Calculations on Y3TiO6 in P-62m with MACE-MPA-0 (machine-learned potential) yield a G_VRH of 24.58 GPa, a Hill-averaged Young's modulus of 67.37 GPa, a C11 of 107.5 GPa, a C12 of 71.22 GPa, a C13 of 65.35 GPa and a C33 of 175.6 GPa.